We ran rev-vdW-DF2 on Ru(C2H5)(a) → Ru(C2H4)(a) + H(a) on the Ru(10-11) facet (remark: the barrier may be too low, as DFT didn't follow the whole path) and found that its breaking C-H bond distance at the TS is 1.56 angstrom, its transition-state imaginary-mode wavenumber with immobile slab atoms, sign dropped is 816 cm^-1, its q_Bader(ads) at the TS is 0.05 e and its zero-point energy contribution to the forward activation barrier is -0.11 eV.